Relaxed structures from a DFT study of Fe on Ga's site at the Ga core of the Lomer edge dislocation in GaAs (F-43m)

They can include metastable forms and reference structures, such as a clean host or a free molecule. Learned potentials proposed many of the starting structures, and made any amorphous part.

The defect in the dipole's cell (As280FeGa279, charge -1, net moment 4 μB), relaxed in r2SCAN:
560
Lattice="19.9079 -20.1493 -2.0116 19.9108 20.1493 1.9971 0 0 16.0337" pbc="T T T"
Ga 19.948 -18.004 -0.007
As 22.041 -16.566 -0.008
As 18.071 -16.513 -0.007
Ga 24.427 -12.283 -0.009
Ga 20.436 -12.248 -0.007
Ga 16.543 -12.139 -0.005
Ga 12.631 -11.976 -0.004
As 26.505 -10.88 -0.01
As 18.529 -10.752 -0.006
As 22.45 -10.812 -0.009
As 10.615 -10.672 -0.003
As 14.637 -10.676 -0.005
Ga 8.64 -6.669 -0.002
Ga 12.608 -6.663 -0.003
Ga 16.5 -6.55 -0.004
Ga 20.355 -6.467 -0.009
Ga 24.369 -6.464 -0.01
Ga 28.463 -6.377 -0.011
Ga 32.58 -6.38 -0.013
As 10.62 -5.357 -0.002
As 6.731 -5.221 -0.002
As 14.507 -5.211 0.004
As 18.356 -5.024 -0.011
As 22.313 -5.025 -0.009
As 26.352 -4.974 -0.011
As 34.694 -4.977 -0.013
As 30.523 -4.855 -0.012
Ga 9.404 -1.24 0.002
Ga 11.84 -1.198 0.003
Ga 5.562 -0.817 -0.001
Fe 15.561 -0.81 0.008
Ga 1.544 -0.742 0
Ga 19.65 -0.725 -0.013
Ga 23.718 -0.697 -0.01
Ga 37.325 -0.699 -0.014
Ga 27.813 -0.621 -0.011
Ga 33.234 -0.621 -0.012
As 16.134 -2.208 1.947
As 19.555 -19.406 1.997
Ga 18.289 -15.095 1.997
Ga 22.255 -15.141 1.996
As 20.326 -13.673 1.997
As 24.342 -13.737 1.995
As 16.474 -13.519 1.999
Ga 18.527 -9.356 1.999
Ga 22.449 -9.365 1.995
Ga 26.494 -9.391 1.994
Ga 30.521 -9.403 1.992
Ga 10.618 -9.328 2.001
Ga 14.628 -9.327 1.999
As 8.608 -8.014 2.002
As 12.625 -8.012 2
As 16.578 -7.928 1.998
As 20.469 -7.898 1.994
As 24.459 -7.927 1.994
As 28.508 -7.875 1.993
Ga 10.632 -4.019 2
Ga 6.851 -3.861 2.004
Ga 14.423 -3.849 2.018
Ga 18.139 -3.625 2.013
Ga 22.115 -3.589 1.994
Ga 26.212 -3.517 1.993
Ga 34.831 -3.521 1.991
Ga 30.521 -3.359 1.992
As 8.797 -2.513 2.006
As 12.457 -2.508 1.993
As 5.126 -2.212 2.003
As 20.037 -2.151 1.985
As 24.053 -2.119 1.993
As 36.994 -2.119 1.99
As 28.22 -2.024 1.993
As 32.829 -2.024 1.992
Ga 8.182 1.918 2.003
Ga 13.005 1.921 1.981
Ga 4.052 2.099 2.004
Ga 17.167 2.058 1.955
Ga 21.182 2.139 1.986
Ga 25.123 2.204 1.994
Ga 35.922 2.206 1.991
Ga 28.789 2.68 1.993
Ga 32.257 2.68 1.993
As 10.589 3.125 2.01
As 6.234 3.469 2.003
As 14.982 3.456 1.996
As 19.081 3.566 1.988
As 23.061 3.632 1.994
As 26.766 3.93 1.994
As 34.28 3.932 1.993
As 30.523 4.276 1.994
Ga 8.593 7.723 2.001
Ga 12.629 7.712 1.998
Ga 16.71 7.858 1.994
Ga 20.702 7.895 1.994
Ga 24.597 8.007 1.994
Ga 28.511 8.172 1.994
As 10.614 9.243 2
As 14.628 9.261 1.998
As 18.687 9.334 1.996
As 22.609 9.394 1.995
As 26.503 9.471 1.995
Ga 24.649 13.587 1.995
Ga 16.766 13.678 1.998
Ga 20.777 13.674 1.997
As 18.825 15.121 1.997
As 22.79 15.113 1.996
Ga 19.95 -18.004 4.001
As 22.043 -16.567 4
As 18.072 -16.513 4.001
Ga 24.428 -12.283 3.999
Ga 20.437 -12.249 4.001
Ga 16.543 -12.14 4.003
Ga 12.63 -11.977 4.004
As 26.506 -10.88 3.999
As 18.53 -10.754 4.002
As 22.451 -10.813 3.999
As 10.614 -10.672 4.005
As 14.636 -10.677 4.003
Ga 8.638 -6.67 4.006
Ga 12.599 -6.676 4.01
Ga 16.497 -6.563 4.007
Ga 20.366 -6.48 4.004
Ga 24.371 -6.466 3.998
Ga 28.464 -6.377 3.997
Ga 32.58 -6.38 3.996
As 10.619 -5.358 4.003
As 6.729 -5.223 4.007
As 14.5 -5.23 4.013
As 18.362 -5.047 4.005
As 22.315 -5.027 3.997
As 26.353 -4.975 3.997
As 34.694 -4.977 3.995
As 30.524 -4.855 3.996
Ga 9.413 -1.233 4.005
Ga 11.85 -1.235 3.996
Ga 15.698 -0.869 3.966
Ga 5.561 -0.819 4.007
Ga 1.544 -0.742 4.008
Ga 19.684 -0.748 3.989
Ga 23.72 -0.699 3.996
Ga 37.325 -0.699 3.995
Ga 27.813 -0.621 3.997
Ga 33.233 -0.621 3.996
As 7.755 0.53 4.006
As 13.496 0.532 3.982
As 3.679 0.694 4.008
As 17.55 0.685 3.987
As 21.581 0.741 3.995
As 25.619 0.815 3.999
As 35.43 0.817 3.995
As 29.279 1.342 3.998
As 31.767 1.342 3.997
Ga 10.601 4.641 4.009
Ga 6.398 4.911 4.007
Ga 14.831 4.898 3.992
Ga 18.88 4.995 3.989
Ga 22.848 5.05 3.997
Ga 26.678 5.305 3.998
Ga 34.371 5.306 3.997
Ga 30.525 5.578 3.997
As 8.572 6.222 4.008
As 12.648 6.21 4.003
As 16.793 6.407 4
As 20.808 6.47 3.997
As 24.662 6.629 3.998
As 28.515 6.836 3.999
As 32.534 6.837 3.997
Ga 14.641 10.751 4.001
Ga 18.689 10.779 4
Ga 22.613 10.789 3.999
Ga 26.518 10.818 3.999
As 16.678 12.218 4.002
As 20.672 12.249 4
As 24.565 12.217 3.999
As 12.629 12.272 4.003
Ga 22.988 16.527 4.001
Ga 19.015 16.553 4.002
As 21.096 18.001 4.001
As 19.555 -19.405 6.006
Ga 18.29 -15.096 6.006
Ga 22.256 -15.142 6.005
As 20.327 -13.674 6.005
As 24.345 -13.739 6.003
As 16.474 -13.519 6.007
Ga 18.528 -9.361 6.008
Ga 22.453 -9.369 6.005
Ga 26.494 -9.391 6.002
Ga 30.522 -9.403 6.001
Ga 10.615 -9.332 6.013
Ga 14.625 -9.332 6.009
As 8.608 -8.014 6.011
As 12.621 -8.019 6.014
As 16.577 -7.935 6.01
As 20.472 -7.905 6.006
As 24.46 -7.928 6.002
As 28.509 -7.875 6.001
Ga 10.622 -4.026 6.008
Ga 6.852 -3.86 6.01
Ga 14.392 -3.866 6.013
Ga 18.159 -3.63 6.004
Ga 22.123 -3.596 6.001
Ga 26.215 -3.519 6.001
Ga 34.831 -3.521 6
Ga 30.521 -3.361 6
As 8.797 -2.507 6.009
As 12.446 -2.511 6.007
As 5.125 -2.212 6.011
As 16.114 -2.218 6.005
As 20.046 -2.15 5.999
As 24.055 -2.118 6.002
As 36.993 -2.119 5.999
As 28.22 -2.024 6.001
As 32.828 -2.024 6
Ga 8.19 1.913 6.01
Ga 13.064 1.892 5.993
Ga 4.055 2.098 6.012
Ga 17.181 2.084 5.99
Ga 21.189 2.141 5.999
Ga 25.126 2.204 6.003
Ga 35.923 2.206 5.999
Ga 28.79 2.681 6.002
Ga 32.258 2.68 6.001
As 10.615 3.106 6.007
As 6.24 3.466 6.01
As 14.996 3.463 6.002
As 19.095 3.579 6
As 23.065 3.634 6.003
As 26.768 3.932 6.003
As 34.28 3.931 6.001
As 30.524 4.277 6.002
Ga 8.594 7.722 6.012
Ga 12.631 7.712 6.006
Ga 16.71 7.859 6.003
Ga 20.702 7.895 6.001
Ga 24.597 8.007 6.003
Ga 28.511 8.171 6.003
As 10.615 9.242 6.008
As 14.629 9.262 6.006
As 18.688 9.334 6.005
As 22.609 9.394 6.002
As 26.503 9.471 6.004
Ga 24.647 13.586 6.004
Ga 16.766 13.678 6.006
Ga 20.777 13.674 6.005
As 18.825 15.121 6.005
As 22.789 15.113 6.005
Ga 19.95 -18.004 8.01
As 22.043 -16.567 8.009
As 18.072 -16.513 8.01
Ga 20.437 -12.251 8.01
Ga 24.43 -12.286 8.007
Ga 16.543 -12.142 8.012
Ga 12.629 -11.978 8.014
As 26.507 -10.881 8.005
As 18.53 -10.756 8.012
As 22.453 -10.817 8.007
As 10.614 -10.674 8.017
As 14.636 -10.679 8.014
Ga 8.638 -6.671 8.016
Ga 12.6 -6.672 8.016
Ga 16.498 -6.564 8.013
Ga 20.367 -6.479 8.008
Ga 24.373 -6.467 8.006
Ga 28.464 -6.378 8.005
Ga 32.581 -6.38 8.004
As 10.618 -5.357 8.015
As 6.731 -5.221 8.015
As 14.505 -5.224 8.02
As 18.358 -5.042 8.008
As 22.316 -5.028 8.007
As 26.354 -4.975 8.006
As 34.694 -4.977 8.004
As 30.524 -4.855 8.005
Ga 9.407 -1.236 8.015
Ga 11.843 -1.24 8.014
Ga 5.561 -0.819 8.016
Ga 15.685 -0.834 8.008
Ga 1.544 -0.742 8.016
Ga 19.689 -0.748 8.006
Ga 23.723 -0.7 8.006
Ga 37.325 -0.699 8.003
Ga 27.815 -0.622 8.006
Ga 33.233 -0.621 8.004
As 7.755 0.531 8.015
As 13.49 0.527 8.01
As 3.68 0.694 8.017
As 17.556 0.692 8.003
As 21.584 0.742 8.006
As 25.62 0.816 8.007
As 35.43 0.817 8.003
As 29.28 1.343 8.006
As 31.768 1.342 8.005
Ga 10.614 4.627 8.012
Ga 6.402 4.909 8.014
Ga 14.832 4.9 8.008
Ga 18.884 5.001 8.005
Ga 22.85 5.051 8.007
Ga 26.679 5.305 8.007
Ga 34.371 5.306 8.005
Ga 30.525 5.577 8.006
As 8.579 6.215 8.013
As 12.651 6.209 8.011
As 16.795 6.408 8.008
As 20.812 6.474 8.007
As 24.664 6.63 8.007
As 28.515 6.837 8.008
As 32.534 6.837 8.006
Ga 14.642 10.751 8.01
Ga 18.689 10.78 8.009
Ga 22.613 10.788 8.007
Ga 26.518 10.818 8.008
As 16.678 12.218 8.01
As 20.672 12.249 8.009
As 24.565 12.217 8.008
As 12.63 12.273 8.011
Ga 22.987 16.526 8.009
Ga 19.015 16.553 8.01
As 21.096 18.001 8.009
As 19.555 -19.406 10.014
Ga 18.289 -15.096 10.015
Ga 22.255 -15.142 10.013
As 20.326 -13.674 10.014
As 24.343 -13.738 10.012
As 16.474 -13.52 10.017
Ga 18.528 -9.359 10.016
Ga 22.454 -9.37 10.01
Ga 26.495 -9.392 10.01
Ga 30.522 -9.404 10.009
Ga 10.618 -9.328 10.021
Ga 14.626 -9.331 10.017
As 8.609 -8.013 10.021
As 12.625 -8.011 10.023
As 16.576 -7.932 10.019
As 20.473 -7.906 10.01
As 24.461 -7.928 10.01
As 28.509 -7.875 10.009
Ga 10.623 -4.025 10.021
Ga 6.853 -3.859 10.02
Ga 14.395 -3.862 10.026
Ga 18.162 -3.63 10.012
Ga 22.125 -3.597 10.012
Ga 26.215 -3.519 10.01
Ga 34.831 -3.521 10.009
Ga 30.522 -3.361 10.009
As 8.798 -2.506 10.021
As 12.447 -2.51 10.023
As 5.126 -2.212 10.02
As 16.119 -2.215 10.014
As 20.049 -2.149 10.012
As 24.056 -2.118 10.012
As 36.993 -2.119 10.007
As 28.221 -2.024 10.01
As 32.828 -2.024 10.009
Ga 8.19 1.913 10.02
Ga 13.064 1.894 10.026
Ga 4.056 2.098 10.021
Ga 17.182 2.087 10.014
Ga 21.189 2.141 10.012
Ga 25.127 2.204 10.012
Ga 35.923 2.206 10.007
Ga 28.791 2.681 10.011
Ga 32.258 2.68 10.01
As 10.615 3.106 10.018
As 6.24 3.466 10.019
As 14.997 3.464 10.015
As 19.097 3.581 10.011
As 23.066 3.635 10.012
As 26.768 3.932 10.011
As 34.28 3.931 10.009
As 30.525 4.277 10.01
Ga 8.594 7.721 10.015
Ga 12.632 7.712 10.016
Ga 16.71 7.86 10.014
Ga 20.703 7.897 10.012
Ga 24.597 8.008 10.012
Ga 28.511 8.17 10.013
As 10.615 9.242 10.015
As 14.63 9.262 10.014
As 18.688 9.335 10.013
As 22.61 9.395 10.011
As 26.504 9.472 10.013
Ga 24.649 13.587 10.012
Ga 16.766 13.678 10.015
Ga 20.777 13.673 10.014
As 18.825 15.121 10.014
As 22.789 15.113 10.013
Ga 19.949 -18.004 12.018
As 22.041 -16.567 12.018
As 18.072 -16.513 12.018
Ga 24.427 -12.283 12.016
Ga 20.437 -12.249 12.018
Ga 16.543 -12.14 12.02
Ga 12.63 -11.977 12.022
As 26.505 -10.881 12.014
As 18.53 -10.754 12.021
As 22.45 -10.813 12.017
As 10.615 -10.672 12.024
As 14.637 -10.677 12.022
Ga 8.641 -6.669 12.026
Ga 12.608 -6.663 12.026
Ga 16.498 -6.557 12.021
Ga 20.369 -6.481 12.012
Ga 24.373 -6.467 12.015
Ga 28.464 -6.378 12.014
Ga 32.581 -6.38 12.013
As 10.622 -5.355 12.028
As 6.731 -5.222 12.024
As 14.51 -5.209 12.039
As 18.366 -5.047 12.01
As 22.317 -5.027 12.017
As 26.354 -4.975 12.014
As 34.694 -4.977 12.013
As 30.524 -4.855 12.014
Ga 9.414 -1.231 12.026
Ga 11.851 -1.232 12.032
Ga 15.703 -0.858 12.048
Ga 5.562 -0.819 12.024
Ga 1.544 -0.742 12.025
Ga 19.687 -0.748 12.022
Ga 23.722 -0.699 12.017
Ga 37.325 -0.699 12.012
Ga 27.815 -0.621 12.015
Ga 33.233 -0.621 12.013
As 7.755 0.531 12.025
As 13.498 0.533 12.037
As 3.68 0.694 12.025
As 17.558 0.692 12.016
As 21.584 0.742 12.017
As 25.62 0.815 12.016
As 35.43 0.817 12.012
As 29.28 1.342 12.015
As 31.768 1.342 12.014
Ga 10.603 4.64 12.017
Ga 6.399 4.91 12.023
Ga 14.831 4.899 12.026
Ga 18.883 5.001 12.018
Ga 22.849 5.051 12.017
Ga 26.678 5.304 12.016
Ga 34.371 5.305 12.014
Ga 30.525 5.577 12.015
As 8.573 6.221 12.018
As 12.648 6.21 12.019
As 16.793 6.408 12.017
As 20.812 6.474 12.015
As 24.664 6.629 12.016
As 28.515 6.835 12.017
As 32.534 6.836 12.015
Ga 14.641 10.751 12.02
Ga 18.689 10.779 12.018
Ga 22.614 10.789 12.016
Ga 26.519 10.819 12.017
As 16.678 12.218 12.019
As 20.672 12.249 12.018
As 24.565 12.217 12.016
As 12.63 12.272 12.02
Ga 22.988 16.526 12.018
Ga 19.015 16.553 12.019
As 21.096 18.001 12.018
As 19.555 -19.406 14.023
Ga 18.289 -15.095 14.023
Ga 22.254 -15.141 14.022
As 20.325 -13.673 14.022
As 24.341 -13.737 14.02
As 16.474 -13.519 14.025
Ga 18.527 -9.356 14.024
Ga 22.449 -9.365 14.021
Ga 26.494 -9.391 14.019
Ga 30.521 -9.403 14.017
Ga 10.619 -9.327 14.027
Ga 14.628 -9.327 14.025
As 8.609 -8.014 14.028
As 12.626 -8.011 14.028
As 16.578 -7.928 14.027
As 20.469 -7.898 14.022
As 24.459 -7.927 14.02
As 28.508 -7.875 14.018
Ga 10.635 -4.017 14.032
Ga 6.854 -3.859 14.028
Ga 14.427 -3.825 14.043
Ga 18.14 -3.621 13.998
Ga 22.118 -3.591 14.02
Ga 26.214 -3.518 14.019
Ga 34.831 -3.521 14.017
Ga 30.521 -3.361 14.018
As 8.8 -2.509 14.027
As 12.456 -2.499 14.041
As 5.127 -2.211 14.029
As 20.043 -2.152 14.026
As 24.054 -2.119 14.02
As 36.994 -2.119 14.016
As 28.22 -2.024 14.019
As 32.828 -2.024 14.017
Ga 8.184 1.917 14.028
Ga 13.011 1.922 14.037
Ga 4.053 2.099 14.03
Ga 17.184 2.069 14.046
Ga 21.185 2.142 14.024
Ga 25.125 2.204 14.021
Ga 35.923 2.206 14.016
Ga 28.79 2.68 14.02
Ga 32.258 2.68 14.018
As 10.592 3.124 14.017
As 6.236 3.468 14.028
As 14.987 3.457 14.021
As 19.091 3.577 14.017
As 23.064 3.633 14.02
As 26.767 3.93 14.02
As 34.28 3.931 14.018
As 30.524 4.276 14.019
Ga 8.593 7.722 14.025
Ga 12.629 7.712 14.024
Ga 16.71 7.858 14.023
Ga 20.702 7.895 14.021
Ga 24.597 8.007 14.02
Ga 28.511 8.171 14.021
As 10.614 9.243 14.024
As 14.629 9.261 14.023
As 18.688 9.334 14.022
As 22.609 9.394 14.02
As 26.504 9.471 14.021
Ga 24.649 13.587 14.021
Ga 16.766 13.678 14.023
Ga 20.778 13.674 14.022
As 18.825 15.121 14.022
As 22.79 15.113 14.022
As 16.151 -2.18 14.076
As 7.754 0.532 16.033
As 13.451 0.588 16.027
As 17.489 0.623 16.009
As 3.679 0.694 16.034
As 21.577 0.733 16.022
As 25.619 0.814 16.024
As 35.43 0.817 16.02
As 29.28 1.341 16.023
As 31.769 1.343 16.023
Ga 10.601 4.637 16.03
Ga 6.397 4.911 16.032
Ga 14.828 4.894 16.025
Ga 18.882 4.996 16.023
Ga 22.848 5.05 16.024
Ga 26.678 5.305 16.024
Ga 34.371 5.306 16.022
Ga 30.525 5.577 16.023
As 8.572 6.221 16.03
As 12.646 6.209 16.028
As 16.791 6.405 16.025
As 20.809 6.472 16.025
As 24.663 6.629 16.024
As 28.515 6.836 16.024
As 32.534 6.837 16.023
Ga 14.641 10.751 16.027
Ga 18.689 10.779 16.026
Ga 22.614 10.789 16.024
Ga 26.518 10.818 16.025
As 16.678 12.218 16.027
As 20.672 12.249 16.026
As 24.565 12.217 16.025
As 12.629 12.272 16.028
Ga 22.989 16.527 16.026
Ga 19.016 16.553 16.027
As 21.097 18.001 16.026
